We ran PBEsol on CaMg2As2 (space group P-3m1) and found that its hole mass (harmonic mean over directions) is 0.230 m_e, its shear modulus (Hill average) is 38.02 GPa, its Young's modulus (Hill average) is 92.18 GPa, its elastic constant C11 is 107.6 GPa and its elastic constant C12 is 35.72 GPa. We ran PBEsol on GaNaTe2 (space group I-42d, No. 122) (at the lattice parameters of CuGaTe2) and found that its hole mass (harmonic mean over directions) is 0.392 m_e. We ran PBE on antifluorite dilithium telluride and found that its hole mass (harmonic mean over directions) is 0.461 m_e. When ZnSiN2 (space group P3m1) (+2% biaxial strain in the (0001) plane, other dimensions held) is calculated with mBJ, the hole mass (harmonic mean over directions) is 0.825 m_e. We ran r2SCAN on CaZnO2 (space group I41/amd) (remark: doubtful) and found that its hole mass (harmonic mean over directions) is 1.193 m_e. When ZrSiC2 (space group P3m1) is calculated with PBE, the hole mass (harmonic mean over directions) is 0.377 m_e. When Al4AsSb3 (space group P-4m2) is calculated with LDA, the hole mass (harmonic mean over directions) is 0.183 m_e. When LaRbS2 (space group R-3m, No. 166) is calculated with TASK (remark: doubtful), the hole mass (harmonic mean over directions) is 0.942 m_e. We ran r2SCAN on In3P2Sb (space group Imm2, No. 44) and found that its hole mass (harmonic mean over directions) is 0.094 m_e. When LiScS2 (space group R-3m) (at 4 GPa) is calculated with LDA, the hole mass (harmonic mean over directions) is 0.606 m_e. When Zn2CaP2 (space group P-3m1, No. 164) is calculated with revPBE, the hole mass (harmonic mean over directions) is 0.230 m_e. When cubic strontium difluoride (20 GPa) is calculated with PBEsol (remark: doubtful), the hole mass (harmonic mean over directions) is 2.805 m_e. When perovskite potassium metatantalate (biaxially strained by -3.6% in the (001) plane, cell otherwise fixed) is calculated with r2SCAN (remark: doubtful), the hole mass (harmonic mean over directions) is 1.392 m_e. When β-sodium azide (5 GPa) is calculated with mBJ, the hole mass (harmonic mean over directions) is 2.381 m_e. We ran PBEsol on CdMg3Se4 (space group P-43m, No. 215) and found that its hole mass (harmonic mean over directions) is 0.414 m_e. When BeCdSSe (space group P3m1) (-0.75% biaxial strain in the (0001) plane) is calculated with revPBE, the hole mass (harmonic mean over directions) is 0.393 m_e. When Al4AsP3 (space group P-43m, No. 215) is calculated with PBEsol, the hole mass (harmonic mean over directions) is 0.321 m_e, the shear modulus (Hill average) is 44.17 GPa, the Young's modulus (Hill average) is 112.6 GPa, the highest zone-centre vibration of the computed cell is 423.1 cm⁻¹, the energy of mixing from AlP and AlAs in the F-43m structure is 5.261 meV/atom and the Poisson's ratio (Hill average) is 0.274. We ran PBEsol on zinc-blende GaP (space group F-43m) (at 1.5 GPa) and found that its hole mass (harmonic mean over directions) is 0.213 m_e. In the lab, GaP (F-43m) at ambient pressure shows a hole mass of 0.5 m_e (298 K). We ran PBEsol on wurtzite aluminum monophosphide and found that its hole mass (harmonic mean over directions) is 0.448 m_e, its shear modulus (Hill average) is 44.07 GPa, its Young's modulus (Hill average) is 113.1 GPa, its elastic constant C11 is 152.1 GPa and its elastic constant C12 is 61.29 GPa. When half-Heusler titanium nickel stannide (space group F-43m, No. 216) (7.5 GPa) is calculated with MS2, the hole mass (harmonic mean over directions) is 0.866 m_e. We ran LDA on Ga3AlP4 (space group R3m) (on the lattice of Ga3AlAs4) and found that its hole mass (harmonic mean over directions) is 0.175 m_e. When rutile SnO2 (space group P42/mnm) (at 4 GPa) is calculated with PBEsol, the hole mass (harmonic mean over directions) is 1.358 m_e. When rock-salt CaO (space group Fm-3m) (-1.6% uniaxial strain along [111]) is calculated with rev-vdW-DF2, the hole mass (harmonic mean over directions) is 0.839 m_e, the energy relative to the unstrained cell is 2.088 meV/atom and the uniaxial stress, positive in tension is -2.954 GPa. We ran PBE on delafossite RhCuO2 (remark: doubtful) and found that its hole mass (harmonic mean over directions) is 2.264 m_e. We ran r2SCAN on matlockite-type CaFCl (remark: doubtful) and found that its hole mass (harmonic mean over directions) is 7.057 m_e. When hexagonal Na3Sb (space group P63/mmc) is calculated with PBE+D3(BJ), the hole mass (harmonic mean over directions) is 0.232 m_e. When InAlN2 (space group R3m) (on the lattice of GaAlN2) is calculated with r²SCAN+D4, the hole mass (harmonic mean over directions) is 0.556 m_e. When Al2InAs2Sb (space group I-4m2, No. 119) (at the lattice parameters of GaAl2As2Sb) is calculated with r2SCAN, the hole mass (harmonic mean over directions) is 0.208 m_e. When lithium indate (space group I41/amd, No. 141) (-1% biaxial strain parallel to (001)) is calculated with PBE, the hole mass (harmonic mean over directions) is 0.961 m_e. We ran PBEsol on ScAuO2 (space group P63/mmc) and found that its hole mass (harmonic mean over directions) is 0.600 m_e. When BeLiSb (space group P4/nmm, No. 129) is calculated with rSCAN, the hole mass (harmonic mean over directions) is 0.237 m_e. We ran PBE on niningerite (magnesium monosulfide) and found that its hole mass (harmonic mean over directions) is 0.498 m_e.